- Ag5 Cu1 Sn2 (space group #6), -0.5% uniaxial strain along [001]: PET-MAD-S 1.6 (machine-learned potential) E_strain 0.053 meV atom⁻¹, tension-positive uniaxial stress -0.206 GPa